Calculations on a surface Si atom (bonded to 3 Si, and to Si of the adsorbate; 0.3 Å below the adsorbate-free surface's top heavy atom) beside reacted Si2Cl6 (split into Cl5Si2 (on Si) and Cl (on Si)) on clean (100) surface of silicon with p(2×2) ordering of buckled dimers (coverage 0.85 per nm²) with PBEsol ΔSCF on r²SCAN+rVV10 geometries (remark: its lab check passed, but had no case like this; other products may be lower) yield a core-level Si 2p3/2 binding energy (from the vacuum level of the adsorbate-free surface, calibrated to one measured line) of 104.60 eV and a core-level Si 2p3/2 binding-energy shift (relative to the substrate's own line) of 0.26 eV.